CoFe5Si2 (P-4m2)
functional: r2SCAN with spin–orbit coupling
magneto-crystalline anisotropy energy density K_MCA: -0.019 MJ/m³
magnetic anisotropy energy (MAE): -0.0018 meV per magnetic atom
spin-only magnetisation: 1.61 T

Ir3Ho5 (P63/mcm)
functional: DFT (r2SCAN)
Bader volume averaged over Ho sites: 17.4 Å3
Bader volume averaged over Ir sites: 31.2 Å3

MgCoNi2C (P4/mmm)
functional: DFT (r2SCAN)
d ln μ/d ln V of the magnetic moment μ: 1.51
hydrostatic bulk modulus: 181 GPa

CoFe6Si (P4/mmm)
functional: DFT (r2SCAN)
d_NN(Fe–Co): 2.44 Å
smallest iron–iron separation d_min: 2.44 Å
d_NN(Fe–Si): 2.47 Å

Be2CaP2 (P-3m1)
functional: DFT (r2SCAN)
m_e* (DOS): 2.7 m_0
N_C (300 K): 1.1e+20 per cm³
energy separation to the next conduction band: 1.01 eV
hole effective mass: 0.35 m_0
m_h* (DOS): 0.67 m_0
effective DOS N_v (T = 300 K): 1.4e+19 per cm³

LiMnIn4S8 (Cm)
functional: hybrid DFT (HSE06)
computed minimum direct band gap: 0.97 eV

RbKLiI3 (C2/m)
functional: r2SCAN+rVV10
V_zz(Rb): -0.39 ×10²¹ V/m²
(V_xx − V_yy)/V_zz at the Rb site: 0.77
Rb NQCC (absolute value): 1.26 MHz
frequency of the uppermost Rb NQR line: 0.689 MHz
V_zz(K): 0.24 ×10²¹ V/m²
(V_xx − V_yy)/V_zz at the K site: 0.97

PdTe2 (Pnma)
functional: r2SCAN+rVV10
C11: 115 GPa
C12: 55.1 GPa
C13: 48.5 GPa
C22: 128 GPa
C23: 55.2 GPa
C33: 84.9 GPa